r2SCAN run on ScMn2 (space group Cmcm) finished: mean net atomic charge of Sc from Bader analysis = 1.41 e, mean net atomic charge of Mn from Bader analysis = -0.71 e